PBEsol (partly with r2SCAN force constants) + T-matrix and Boltzmann transport gives Zr at the Hf position in m-HfO2 (neutral, 1e20 defects/cm³, averaged over directions) (remark: the same calculation in r2SCAN missed its lab check; the host's anharmonic force constants fit less well than usual) a lattice thermal conductivity at room temperature with defect scattering from the mass difference only of 12.7 W/mK and a LTC at room temperature with the defect modelled solely by changes in interatomic force constants of 13.1 W/mK.
PBEsol (partly with r2SCAN force constants) + T-matrix and Boltzmann transport gives Fe on Si's site in 3C-SiC (F-43m) (charge -1, 5 unpaired electrons, no free-carrier scattering, 1e20 defects/cm³) (remark: the same calculation in r2SCAN missed its lab check on dopants that give free carriers; leaves out scattering by the defect's spin or reorientation; may not be converged in the phonon mesh) a lattice thermal conductivity at room temperature with defect scattering from the mass difference only of 306 W/mK.
r2SCAN + T-matrix and Boltzmann transport gives an interstitial H atom in monoclinic ZrO2 (P2_1/c) (charge +1, no free-carrier scattering, averaged over directions) (remark: this method missed its lab check on dopants that give free carriers; the defect's scattering is probably a little low; the host's anharmonic force constants fit less well than usual) a lattice heat conductivity for 1 × 10¹⁷ defects per cubic centimetre at room temperature of 10.8 W/mK, a phonon heat conductivity for 1 × 10¹⁸ defects per cubic centimetre at room temperature of 10.8 W/mK, a lattice thermal conductivity (LTC) with 1 × 10^19 defects/cm^3 at room temperature of 10.7 W/mK, a phonon thermal conductivity at room temperature and a defect density of 1 × 10²⁰ cm⁻³ of 10.4 W/mK and a phononic thermal conductivity at room temperature with 1 × 10²¹ defects per cubic centimetre of 8.28 W/mK.
r2SCAN + T-matrix and Boltzmann transport gives an interstitial B atom in β-Si3N4 (charge +1, no free-carrier scattering, averaged over directions) (remark: this method missed its lab check on dopants that give free carriers; the defect's scattering is probably a little low; this method makes the pure crystal's conductivity far too high) a lattice heat conductivity for 1 × 10¹⁷ defects per cubic centimetre at room temperature of 205 W/mK, a phonon heat conductivity for 1 × 10¹⁸ defects per cubic centimetre at room temperature of 202 W/mK, a lattice thermal conductivity (LTC) with 1 × 10^19 defects/cm^3 at room temperature of 181 W/mK, a phonon thermal conductivity at room temperature and a defect density of 1 × 10²⁰ cm⁻³ of 110 W/mK and a phononic thermal conductivity at room temperature with 1 × 10²¹ defects per cubic centimetre of 45.8 W/mK.
PBEsol (partly with r2SCAN force constants) + T-matrix and Boltzmann transport predicts that an interstitial Li atom in cubic C (Fd-3m) (charge +1, no free-carrier scattering, 1e20 defects/cm³) (remark: the same calculation in r2SCAN missed its lab check on dopants that give free carriers; from a small supercell, whose images affect the defect strongly) has a lattice thermal conductivity κL at room temperature with the defect modeled as a massless force-constant perturbation of 1510 W/mK.
PBEsol (partly with r2SCAN force constants) + T-matrix and Boltzmann transport predicts that As at the Ge position in rutile GeO2 (P4_2/mnm) (charge +1, no free-carrier scattering, averaged over directions) (remark: the same calculation in r2SCAN missed its lab check on dopants that give free carriers; the defect's scattering is probably a little low; the change in the bonds probably reaches beyond the atoms calculated) has a lattice heat conductivity for 1 × 10¹⁷ defects per cubic centimetre at room temperature of 44.9 W/mK, a phonon heat conductivity for 1 × 10¹⁸ defects per cubic centimetre at room temperature of 44.9 W/mK, a lattice thermal conductivity (LTC) with 1 × 10^19 defects/cm^3 at room temperature of 44.8 W/mK, a phonon thermal conductivity at room temperature and a defect density of 1 × 10²⁰ cm⁻³ of 43.3 W/mK and a phononic thermal conductivity at room temperature with 1 × 10²¹ defects per cubic centimetre of 34.8 W/mK.
PBEsol (partly with r2SCAN force constants) + T-matrix and Boltzmann transport predicts that Zr at the Al position in zinc-blende AlAs (charge +1, no free-carrier scattering) (remark: the same calculation in r2SCAN missed its lab check on dopants that give free carriers; the defect's scattering is probably a little low) has a lattice heat conductivity for 1 × 10¹⁷ defects per cubic centimetre at room temperature of 70.2 W/mK, a phonon heat conductivity for 1 × 10¹⁸ defects per cubic centimetre at room temperature of 67.3 W/mK, a lattice thermal conductivity (LTC) with 1 × 10^19 defects/cm^3 at room temperature of 52.6 W/mK, a phonon thermal conductivity at room temperature and a defect density of 1 × 10²⁰ cm⁻³ of 26.1 W/mK and a phononic thermal conductivity at room temperature with 1 × 10²¹ defects per cubic centimetre of 9.24 W/mK.
r2SCAN + T-matrix and Boltzmann transport predicts that Pt at the In position in cubic In2O3 (S6-symmetric In site, charge +1, no free-carrier scattering) (remark: this method missed its lab check on dopants that give free carriers; the defect's scattering is probably a little low) has a lattice heat conductivity for 1 × 10¹⁷ defects per cubic centimetre at room temperature of 13.4 W/mK, a phonon heat conductivity for 1 × 10¹⁸ defects per cubic centimetre at room temperature of 13.4 W/mK, a lattice thermal conductivity (LTC) with 1 × 10^19 defects/cm^3 at room temperature of 13.3 W/mK, a phonon thermal conductivity at room temperature and a defect density of 1 × 10²⁰ cm⁻³ of 12.6 W/mK and a phononic thermal conductivity at room temperature with 1 × 10²¹ defects per cubic centimetre of 9.07 W/mK.
r2SCAN + T-matrix and Boltzmann transport predicts that Nb at the Al position in alpha-Al2O3 (R-3c) (charge -1, 3 unpaired electrons, no free-carrier scattering, 1e20 defects/cm³, averaged over directions) (remark: this method missed its lab check on dopants that give free carriers; leaves out scattering by the defect's spin or reorientation) has a lattice thermal conductivity at room temperature with defect scattering from the mass difference only of 31.9 W/mK.
PBEsol (partly with r2SCAN force constants) + T-matrix and Boltzmann transport gives an interstitial Na atom in diamond cubic Si (charge +1, no free-carrier scattering, 1e20 defects/cm³) (remark: the same calculation in r2SCAN missed its lab check on dopants that give free carriers) a lattice thermal conductivity κL at room temperature with the defect modeled as a massless force-constant perturbation of 101 W/mK.
PBEsol (partly with r2SCAN force constants) + T-matrix and Boltzmann transport gives Al at the Ga position in zinc-blende GaAs (F-43m) (neutral, 1e20 defects/cm³) (remark: the same calculation in r2SCAN missed its lab check) a phonon thermal conductivity kph at room temperature for a Casimir length of 20 nm of 5.74 W/mK, a phonon thermal conductivity kph at room temperature for a Casimir length of 100 nm of 12.2 W/mK and a phonon thermal conductivity kph at room temperature for a Casimir length of 1000 nm of 22.8 W/mK.
r2SCAN + T-matrix and Boltzmann transport gives Si at the In position in rhombohedral ZnInGaO4 (R3m) (ordered model, charge +1, no free-carrier scattering, 1e20 defects/cm³) (remark: this method missed its lab check on dopants that give free carriers; the defect's scattering is probably a little low; the real, disordered material conducts heat much less well) an in-plane (⊥ c) lattice thermal conductivity at room temperature of 23.7 W/mK and a phonon thermal conductivity parallel to the c-axis at room temperature of 18.2 W/mK.
PBEsol (partly with r2SCAN force constants) + T-matrix and Boltzmann transport predicts that Sn on P's site in zinc-blende BP (F-43m) (charge -1, no free-carrier scattering, 1e20 defects/cm³) (remark: the same calculation in r2SCAN missed its lab check on dopants that give free carriers) has a lattice thermal conductivity at room temperature with defect scattering from the mass difference only of 152 W/mK and a LTC at room temperature with the defect modelled solely by changes in interatomic force constants of 366 W/mK.
r2SCAN + T-matrix and Boltzmann transport predicts that an interstitial B atom in wurtzite GaN (P6_3mc) (charge +3, no free-carrier scattering, 1e20 defects/cm³, averaged over directions) (remark: this method missed its lab check on dopants that give free carriers; the defect's scattering is probably a little low) has a lattice thermal conductivity κL at room temperature with the defect modeled as a massless force-constant perturbation of 69.0 W/mK.
HSE06 (partly with r2SCAN force constants) + T-matrix and Boltzmann transport gives an interstitial Ni atom in cubic BAs (neutral, 1e20 defects/cm³) (remark: the same calculation in r2SCAN missed its lab check) a phonon thermal conductivity kph at room temperature for a Casimir length of 20 nm of 22.0 W/mK, a phonon thermal conductivity kph at room temperature for a Casimir length of 100 nm of 70.3 W/mK and a phonon thermal conductivity kph at room temperature for a Casimir length of 1000 nm of 158 W/mK.
PBEsol (partly with r2SCAN force constants) + T-matrix and Boltzmann transport predicts that Pt at the Sn position in rutile SnO2 (P4_2/mnm) (neutral, averaged over directions) (remark: the same calculation in r2SCAN missed its lab check) has a lattice heat conductivity for 1 × 10¹⁷ defects per cubic centimetre at room temperature of 38.4 W/mK, a phonon heat conductivity for 1 × 10¹⁸ defects per cubic centimetre at room temperature of 38.3 W/mK, a lattice thermal conductivity (LTC) with 1 × 10^19 defects/cm^3 at room temperature of 37.8 W/mK, a phonon thermal conductivity at room temperature and a defect density of 1 × 10²⁰ cm⁻³ of 34.0 W/mK and a phononic thermal conductivity at room temperature with 1 × 10²¹ defects per cubic centimetre of 20.2 W/mK.